DFT results

Task: estimate the r2SCAN+rVV10 result for InI$_2$F (Cmcm).
Answer: D$_{calc}$ 4.22 g cm⁻³, E$_{hull}$ (compound itself excluded from the hull) 86 meV atom⁻¹ and E$_{coh}$ per atom 2.88 eV atom⁻¹

Q: What does DFT (PBEsol) give for AcCaN$_3$ (Cm)?
A: The D$_{calc}$ is 6.32 g cm⁻³ and the density of states at the Fermi level is 0.39 per eV per atom.

Q: What does r2SCAN+rVV10 give for LaAcI2Br4 (Pm)?
A: The D$_{calc}$ is 5.60 g cm⁻³, the E$_{hull}$ (compound itself excluded from the hull) is 14 meV atom⁻¹ and the E$_{coh}$ per atom is 4.27 eV atom⁻¹.

Task: estimate the r2SCAN meta-GGA result for AgCs$_5$Cl$_4$ (R$\bar{3}$m).
Answer: D$_{calc}$ 3.37 g cm⁻³, E$_{hull}$ (compound itself excluded from the hull) 42 meV atom⁻¹ and E$_{coh}$ per atom 2.90 eV atom⁻¹

Q: What does r2SCAN meta-GGA give for Zr2GaN (P63/mmc)?
A: The D$_{calc}$ is 6.86 g cm⁻³, the E$_{hull}$ (compound itself excluded from the hull) is 61 meV atom⁻¹, the E$_{coh}$ per atom is 6.02 eV atom⁻¹ and the density of states at the Fermi level is 0.31 per eV per atom.

Task: estimate the r2SCAN meta-GGA result for AlZnPt$_4$Si (P4/mmm).
Answer: D$_{calc}$ 14.49 g cm⁻³, E$_{hull}$ (compound itself excluded from the hull) 36 meV atom⁻¹, E$_{coh}$ per atom 5.43 eV atom⁻¹ and density of states at the Fermi level 0.20 per eV per atom

Task: estimate the r2SCAN meta-GGA result for Pd$_2$LaSb$_2$ (P4/nmm).
Answer: D$_{calc}$ 8.61 g cm⁻³, E$_{hull}$ (compound itself excluded from the hull) -16 meV atom⁻¹, E$_{coh}$ per atom 4.40 eV atom⁻¹ and density of states at the Fermi level 0.35 per eV per atom

Task: estimate the r2SCAN meta-GGA result for NiCa$_3$N (Pm$\bar{3}$m).
Answer: D$_{calc}$ 2.94 g cm⁻³, E$_{hull}$ (compound itself excluded from the hull) 223 meV atom⁻¹, E$_{coh}$ per atom 3.50 eV atom⁻¹ and density of states at the Fermi level 0.40 per eV per atom